{"compound": "Cl diffusion in bulk fcc Au", "method": "r2SCAN", "remark": "this method missed its lab check", "migration energy of the Cl–vacancy pair on Au sites [eV]": 0.74}
{"compound": "alpha-aluminium oxide", "space_group": "R-3c, no. 167", "system": "Y-Y pair (Y_Al–Y_Al), charge +1, spin 1/2, about C1 symmetry, nucleus: Al with 6 O at 1.80 to 2.01 Å, 1.97 Å from the atom with the most spin", "method": "DD-PBE0 on HSE06 geometries", "remark": "the isotropic part lacks core polarization", "isotropic ²⁷Al HFCC [MHz]": -17.2, "²⁷Al anisotropic hyperfine constant b (A∥ = a + 2b) [MHz]": -0.50}